alpha-Al2O3 (R-3c), Si–Zr complex (Si_Al–Zr_Al), defect charge +1, electron spin 1/2, point symmetry ~C1 by HSE06 (remark: this charge is never the stable one) → total net spin on aluminum atoms 0.04 electrons, total net spin on oxygen atoms 0.26 electrons, total net spin on silicon atoms 0.01 electrons, total net spin on zirconium atoms 0.69 electrons
wurtzite AlN (P63mc), K on Al's site, charge -1, spin 1/2, about Cs symmetry by r2SCAN on HSE06 geometries → total net spin on aluminum atoms -0.01 electrons, total net spin on potassium atoms 0.05 electrons, total net spin on nitrogen atoms 0.96 electrons